Formula; Space group; System; Functional; Result
BaSr3Ca4Bi4S2; Amm2; -; r²SCAN; theoretical VBM–CBM gap 1.06 eV
cubic Ba2SnTiO6; No. 225; -1.5% strain applied along the [110] axis; HSE; "crystal density 6.767 g/cm³; mean nearest-neighbor separation 2.149 angstrom; minimum first-shell distance around Sn 2.063 angstrom; first-shell Sn bond distance (max.) 2.083 angstrom; average strain perpendicular to the loading direction 0.397 %"